Computed values

We ran CCSD(T)//ωB97X-D3(BJ) on the gas-phase dissociation GeMe3(iPr) → GeMe3 + iPr (remark: not checked against measurements) and found that its BDE(0 K) is 3.25 eV. When the gas-phase dissociation TeMe(OtBu) → TeMe + OtBu is calculated with CCSD(T)//ωB97X-D3(BJ) (remark: not checked against measurements), the BDE(0 K) is 2.29 eV. We ran ωB97M-V//ωB97X-D3(BJ) on the gas-phase dissociation Mg(OH)(acac) → Mg(acac) + OH (acac: acetylacetonato) (remark: not checked against measurements) and found that its BDE(0 K) is 4.97 eV. When GeF4(OH2) → GeF3(OH2) + F (gas phase) is calculated with CCSD(T)//ωB97X-D3(BJ) (remark: not checked against measurements), the BDE(0 K) is 5.37 eV.